DFT results

- Hf_Ga at the 180° domain wall parallel to (10-10) in hexagonal wurtzite GaN, IDB* boundary (zigzag), defect carrying charge +1, sheet density of one defect per 99 Å²: r2SCAN+rVV10 (remark: not checked against measurements; uncorrected for its images' field, which can attract the wall) defect-to-DW binding energy (positive means attraction) 0.081 eV, absolute energy difference between the two domains 0.000 eV
- gas-phase dissociative electron attachment e⁻ + BH2(OiPr) → BH2 + OiPr⁻: CCSD(T)//ωB97X-D3(BJ) (remark: not checked against measurements) thermochemical onset at 0 K 4.28 eV
- the gas-phase dissociative ionization e⁻ + AsN → As⁺ + N + 2 e⁻, parent molecule: arsenic mononitride: B2GP-PLYP-D3(BJ)//ωB97X-D3(BJ) (remark: this method's mean absolute error is over its lab check's limit; an atom's spin-orbit lowering may be too small) thermochemical onset at 0 K 14.56 eV
- bare RuAl(110), C atom (bonded to 3 H and Si; one of 6 alike) of intact adsorbed SiMe3(NHSiMe3), coverage 1.00 per nm²: r2SCAN ΔSCF on r2SCAN+rVV10 geometries (remark: not checked against measurements; at best metastable, as a reacted form is lower; the hole is probably overscreened in this small cell; a charge-transfer final state, so the main line may lie higher) core-level C 1s binding-energy shift (relative to C bonded to 3 H and Si in gaseous SiMe3(NHSiMe3), after adding the adsorbate-free surface's work function) 0.11 eV, final-state (screening) part of the C 1s shift (relative to C bonded to 3 H and Si in gaseous SiMe3(NHSiMe3), after adding the adsorbate-free surface's work function) -0.94 eV
- amorphous In-Ga-Zn oxide (In:Ga:Zn = 4:2:3), O atom (bonded to 2 In and 2 Zn; 3.86 Å from the defect) at interstitial H (charge -1; as H on metal; nearest metals In at 1.8 Å, Zn at 1.8 Å, Ga at 2.8 Å, In at 2.9 Å and Zn at 3.0 Å): r2SCAN (remark: such values missed their lab check; a learned potential made the glass; usually not the lowest form at this charge) ¹⁷O NMR quadrupolar coupling parameter C_Q -1.67 MHz, EFG asymmetry parameter η 0.68
- zinc blende aluminum monophosphide, interstitial oxygen atom, 1×10²⁰ cm⁻³ of defects in the -2 charge state, neglecting phonon-carrier scattering: r2SCAN + T-matrix and Boltzmann transport (remark: this method missed its lab check on dopants that give free carriers; the defect's scattering is probably a little low) κph at 300 K for a 20 nm phonon-boundary scattering length 9.50 W m-1 K-1, κph at 300 K for a 100 nm phonon-boundary scattering length 18.0 W m-1 K-1, κph at 300 K for a 1000 nm phonon-boundary scattering length 31.8 W m-1 K-1
- 180° domain wall on the (110) plane of Pca2_1 HfO2, with the tetragonal pattern kept and the polar layers in register: r2SCAN+rVV10 (remark: not checked against measurements) areal energy density of the domain wall 395.7 mJ/m², rigid-wall hopping barrier for one step, O staying in its cation tetrahedron 79.6 mJ/m², critical field for rigid domain-wall motion at 0 K with oxygen remaining in its cation tetrahedron 4.9 MV/cm, change of P across the DW, with O remaining inside its cation tetrahedron 108.0 μC/cm², dilation across the domain wall 1 pm
- brookite TiO2 with 4 La for Ti and 2 O vacancies in 8 formula units, most stable of the configurations tested, unstressed: HSE06 on r2SCAN+rVV10 geometries (remark: the same calculation in r2SCAN+rVV10 missed its lab check; the rutile cell is probably only metastable; the rutile cell is partly reconstructed; the brookite cell is probably only metastable; the brookite cell is partly reconstructed; these methods wrongly put other TiO2 phases below rutile; the brookite cell's phonons weren't tested) E − E_rutile -144.8 meV per formula unit
- bond cleavage in SiH3CH3* yielding CH3* and SiH3* on the Sc/Si-terminated (010) facet of ScSi (axes chosen so that c < a < b): RPBE//rev-vdW-DF2 (remark: not checked against measurements; the program warned about an electronic state) reaction energy at infinite separation of the adsorbed species -0.01 eV
- the gas-phase dissociative ionization e⁻ + Cp → C5H4 (SMILES [C]1C=CC=C1) + H⁺ + 2 e⁻, parent molecule: cyclopentadienyl radical: ωB97M-V//ωB97X-D3(BJ) (remark: not checked against measurements) thermochemical onset at 0 K 18.30 eV
- vtms adsorbed on Al-terminated θ-CuAl2(001), vtms: vinyltrimethylsilane, SiC5H12: RPBE//rev-vdW-DF2 (remark: the same calculation in rev-vdW-DF2 missed its lab check) binding energy to the surface (negative if bound) -0.54 eV, formation energy (gas-phase references: CH4, SiH4, H2) 3.15 eV
- gas-phase reaction Zn(OiPr)2 → Zn(OH)(OiPr) + propene: CCSD(T)//PBE0-D3(BJ) (remark: not checked against measurements) one-step enthalpy of the transition state relative to the reactants at 298 K 256.4 kJ mol⁻¹